Calculated properties

hcp ruthenium | r²SCAN-L | density of states within about 0.2 eV of the Fermi level 0.826 states/eV per atom | mean Fermi velocity 6.642 10⁵ m/s
BaRh2Sb2 (I4/mmm) | hybrid DFT (HSE06) | volume 25 Å³/atom
ordered Rb0.5Li0.5GaS2 (I-4) | DFT (r2SCAN) | density 3.142 g/cm³ | mean distance to the nearest neighbour 2.440 Å | lattice constant a 6.537 Å | lattice constant c 8.908 Å | mean distance from the Rb site to its 4 nearest neighbours 3.096 Å
ordered In0.6Al0.2Ga0.2Sb (Cm) | hybrid DFT (HSE06) | calculated band gap 0.7 eV
LiScNiSi (F-43m) | hybrid DFT (HSE06) | lowest optical phonon at the zone centre (negative if imaginary) 212.9 cm⁻¹
WC-type hafnium monosulfide, -1.2% biaxial strain parallel to (11-20) | PET-MAD-S 1.6 (machine-learned potential) | volume 17 Å³/atom
ZrTeHBr (R3m) | r²SCAN+D3(BJ) | volume 21 Å³/atom
ordered HgS0.25Te0.75 (Cm), with the lattice vectors of Cd4STe3 | hybrid DFT (HSE06) | calculated band gap 0.0 eV
Na2SrSiO4 (I-42m) | hybrid DFT (HSE06) | calculated band gap 5.6 eV
AgGaTe2 (I-42d), -2.25% uniaxial strain along [110], other dimensions held | DFT (PBEsol) | lowest optical phonon at the zone centre (negative if imaginary) 27.89 cm⁻¹
Sc4SbS4 (I4/m) | TM | volume 21 Å³/atom
Mg5ZnTe3Se3 (R3) | DFT (r2SCAN) | volume 29 Å³/atom
InGa2P3 (I-4m2), P = 8 GPa | hybrid DFT (HSE06) | volume 20 Å³/atom
VNO (P21/c) | DFT (r2SCAN) (remark: doubtful) | electron effective mass 2.08 m_e
ordered Ba0.5Sr0.5ZrO3 (I-42m) | vdW-DF3-opt1 (remark: doubtful: the cell and its end members may not have kept one structure) | energy of mixing from BaZrO3 and SrZrO3 in the I4/mcm structure 8.179 meV/atom
CuGePO (R3m) | SevenNet-0 (machine-learned potential) | lowest optical phonon at the zone centre (negative if imaginary) 52.26 cm⁻¹
Li2MgI4 (C2/m) | DFT (r2SCAN) | electron effective mass 0.57 m_e
SrZn2Cl4F2 (C2/m) | DFT (r2SCAN) (remark: doubtful: the cell and its end members may not have kept one structure) | energy of mixing from SrZn2F6 and SrZn2Cl6 in the C2/m structure 36.36 meV/atom
CoAu2CuSn2 (Immm), uniaxial strain ∥ [100]: -1.5% | DFT (PBEsol) (remark: not the ground state) | volume 17 Å³/atom
Al5AsSb4 (R3m) | hybrid DFT (HSE06) | formation energy -0.3 eV/atom
FeCuN (P4/nmm), P = 12 GPa | DFT (r2SCAN) | volume 10 Å³/atom
La2S2Se (Immm) | DFT (PBEsol) | highest zone-centre vibration of the computed cell 287.8 cm⁻¹
FrCdI3 (Pm-3m) | LAK | volume 45 Å³/atom
Ir2Hg5 (C2/m) | DFT (r2SCAN) | volume 22 Å³/atom
Ta3Fe3Ni3AlGa2 (Imm2) | optB86b-vdW (remark: doubtful: it includes the strain energy of another functional's geometry) | energy of mixing from TaFeNiAl and TaFeNiGa in the F-43m structure -0.465 meV/atom
InGa2P2As (Imm2) | DFT (LDA) | calculated smallest direct gap 0.730 eV
In2Ga3N5 (I-4m2) | PET-MAD-S 1.6+D3(BJ) (machine-learned potential) (remark: without LO-TO splitting) | highest zone-center phonon 676 cm-1
Mg8Cu2AlZn (P422), +0.5% uniaxial strain along [001] | SevenNet-l3i5 (machine-learned potential) | energy relative to the unstrained cell 0.094 meV/atom | uniaxial stress, positive in tension 0.307 GPa
ordered Ga0.75Al0.25N (I-42m), -4.5% [001] uniaxial strain, lateral dimensions fixed | DFT (r2SCAN) | lowest optical phonon at the zone centre (negative if imaginary) 212.5 cm⁻¹
Al3NP2 (Imm2) | DFT (PBEsol) | calculated band gap 0.2 eV
V6CN2 (P312) | hybrid DFT (HSE06) | elastic constant C33 530.6 GPa | elastic constant C44 167.4 GPa | Poisson's ratio (Hill average) 0.270 | longitudinal speed of sound in a polycrystal 9.128 km/s | transverse speed of sound in a polycrystal 5.123 km/s | elastic Debye temperature 782.2 K
Hf2MnFeRu4 (I4/mmm), with the lattice vectors of Ta2MnFeRu4 | hybrid DFT (HSE06) | magnetic moment 1.0 μB/atom